First-principles data

formula & space group & case & method & remark & mean atomic volume [Å³/atom] \\
\hline
In4GaP2As3 & R3m & +0.5% biaxial strain in the (11-20) plane & PBEsol & - & 26.1 \\
ordered In₀.₂₅Ga₀.₂₅Al₀.₅P & Cm & (001) in-plane biaxial strain of -3% & PBEsol & - & 20.8 \\
Ba₂BiPbS₆ & C2/m & - & PBE & - & 28.6 \\
CuPt-ordered Ga2SbAs & R3m & - & LDA & - & 25.3 \\
ordered InSb₀.₅As₀.₂₅P₀.₂₅ & P-42m & - & PET-MAD-S 1.6 (machine-learned potential) & - & 30.8 \\
ordered Ga₀.₅Al₀.₅N & P3m1 & - & r2SCAN & - & 10.9 \\
Ag₃As₂Ca₃P & P-6 & - & PBEsol & - & 20.1 \\
MoSn & P6₃mc & - & WC & - & 22.4 \\
CoLi₂Mn₃O₈ & R3m & (0001) in-plane biaxial strain of -1% & SevenNet-0 (machine-learned potential) & - & 10.1 \\
ordered GaTe₀.₃₇₅Se₀.₃₇₅S₀.₂₅ & Pm & - & PBE+D3 & - & 27.1 \\
BaCu₄Eu₂Si₁₆ & I4/mmm & - & PBE+U & - & 18.0 \\
CGe₂Si₂Sn & Imm2 & - & SevenNet-l3i5 (machine-learned potential) & doubtful: it relaxed to a cell whose proportions differ from the given one's by over 8% & 19.7 \\